## MnNb2S6, neutral S vacancy (V_S) (site 1 of 3) in a sheet, 27 atoms per supercell
sX-LDA results
remark: not the ground state
total magnetization of the cell: 11.58 μB
maximum atom-resolved spin moment: 4.480 μB